Computed values

1. Sc5CCl8 (C2/m, No. 12), point defect N_Cl (site 2 of 4), 1 in 16: DFT-PBEsol substitution energy E_sub 1.50 eV
2. HfGeS (P4/nmm, No. 129): DFT-HSE06 electronic DOS in a window of about ±0.2 eV centered on the Fermi energy 0.136 states/eV per atom
3. Mg2MnCl6, point defect Mn_Mg^0 in a sheet, 27-atom cell: vdW-DF E_vac − E_VBM 6.54 eV
4. Sr2PdGa10 (I4/mmm), (101) surface, 8.6 Å film: r2SCAN+rVV10 electronic DOS in a window of about ±0.2 eV centered on the Fermi energy 0.391 states/eV per atom
5. RuCu8 (I4/mmm, No. 139): DFT-r2SCAN bulk elastic modulus 176 GPa
6. Rb3LuF6 (C2/m, No. 12), (010) surface plane, 13.1 Å film: rev-vdW-DF2 (remark: doubtful: it includes the strain energy of another functional's geometry) specific surface energy 0.34 J/m2
7. L12 TiAl3 (Pm-3m), Pd substituting for Ti, 1 in 8: DFT-r2SCAN substitution energy E_sub 0.45 eV
8. InSbTe2 (R3m): PET-OMat-S (machine-learned potential) minimum optical phonon frequency ω_min at the Γ point (imaginary modes negative) 36.50 1/cm